First-principles data

Compound & Space group & Method & Result \\
\hline
Pt₂IrTe₆ & P-31m, no. 162 & r2SCAN+rVV10 & Im ε_inter at ħω = 0.5 eV 8.5; Im ε_inter at ħω = 0.75 eV 31; Im ε_inter at ħω = 1 eV 35; Im ε_inter at ħω = 1.25 eV 31; Im ε_inter at ħω = 1.5 eV 26; Im ε_inter at ħω = 2 eV 21 \\
CaBi & P6₃/mmc, no. 194 & r2SCAN+rVV10 & Im ε_inter at ħω = 0.5 eV 0.40; Im ε_inter at ħω = 0.75 eV 0.05; Im ε_inter at ħω = 1 eV 0.10; Im ε_inter at ħω = 1.25 eV 0.13; Im ε_inter at ħω = 1.5 eV 0.16; Im ε_inter at ħω = 2 eV 0.51 \\
Y₄CN & Imma, no. 74 & r2SCAN meta-GGA & Im ε_inter at ħω = 3 eV 4.6; Im ε_inter at ħω = 5 eV 5.6 \\
MgFeRh & P4/nmm, no. 129 & r2SCAN meta-GGA & Im ε_inter at ħω = 0.5 eV 24; Im ε_inter at ħω = 0.75 eV 22; Im ε_inter at ħω = 1 eV 20; Im ε_inter at ħω = 1.25 eV 23; Im ε_inter at ħω = 1.5 eV 33; Im ε_inter at ħω = 2 eV 25 \\
Hf₂Pd₃Au₃ & R32, no. 155 & r2SCAN meta-GGA & Im ε_inter at ħω = 3 eV 15; Im ε_inter at ħω = 5 eV 12 \\
MgNi₄Sb & F-43m, no. 216 & r2SCAN meta-GGA & Im ε_inter at ħω = 0.5 eV 131; Im ε_inter at ħω = 0.75 eV 55; Im ε_inter at ħω = 1 eV 41; Im ε_inter at ħω = 1.25 eV 31; Im ε_inter at ħω = 1.5 eV 23; Im ε_inter at ħω = 2 eV 24 \\
Y₂PdAu₃Al₄ & P-4m2, no. 115 & r2SCAN meta-GGA & Im ε_inter at ħω = 0.5 eV 68; Im ε_inter at ħω = 0.75 eV 40; Im ε_inter at ħω = 1 eV 29; Im ε_inter at ħω = 1.25 eV 22; Im ε_inter at ħω = 1.5 eV 15; Im ε_inter at ħω = 2 eV 11 \\
Hf₂Ni₃PdAl₂ & P-4m2, no. 115 & r2SCAN meta-GGA & Im ε_inter at ħω = 3 eV 13; Im ε_inter at ħω = 5 eV 13 \\
Co₃Ir₂ & C2/m, no. 12 & r2SCAN meta-GGA & Im ε_inter at ħω = 0.5 eV 120; Im ε_inter at ħω = 0.75 eV 59; Im ε_inter at ħω = 1 eV 44; Im ε_inter at ħω = 1.25 eV 40; Im ε_inter at ħω = 1.5 eV 35; Im ε_inter at ħω = 2 eV 32 \\
ScCuAuGa & F-43m, no. 216 & r2SCAN meta-GGA & Im ε_inter at ħω = 3 eV 9.2; Im ε_inter at ħω = 5 eV 9.4 \\
Ti₄In₂BN & P-3m1, no. 164 & r2SCAN meta-GGA & Im ε_inter at ħω = 0.5 eV 34; Im ε_inter at ħω = 0.75 eV 33; Im ε_inter at ħω = 1 eV 32; Im ε_inter at ħω = 1.25 eV 31; Im ε_inter at ħω = 1.5 eV 26; Im ε_inter at ħω = 2 eV 19 \\
CaNi2Si & Cmcm & r2SCAN meta-GGA & Im ε_inter at ħω = 0.5 eV 20; Im ε_inter at ħω = 0.75 eV 16; Im ε_inter at ħω = 1 eV 21; Im ε_inter at ħω = 1.25 eV 21; Im ε_inter at ħω = 1.5 eV 17; Im ε_inter at ħω = 2 eV 16 \\
Tc2H & P-3m1 & r2SCAN meta-GGA & Im ε_inter at ħω = 0.5 eV 25; Im ε_inter at ħω = 0.75 eV 22; Im ε_inter at ħω = 1 eV 33; Im ε_inter at ħω = 1.25 eV 29; Im ε_inter at ħω = 1.5 eV 26; Im ε_inter at ħω = 2 eV 31 \\
Pt7Ga & Fm-3m & r2SCAN meta-GGA & Im ε_inter at ħω = 3 eV 11; Im ε_inter at ħω = 5 eV 6.5 \\
Au₄Zn₃ & I4/mmm, no. 139 & r2SCAN meta-GGA & Im ε_inter at ħω = 3 eV 5.1; Im ε_inter at ħω = 5 eV 4.5 \\
Ra2LaPtO6 & Fm-3m & r2SCAN meta-GGA & Im ε_inter at ħω = 3 eV 0.23; Im ε_inter at ħω = 5 eV 4.1 \\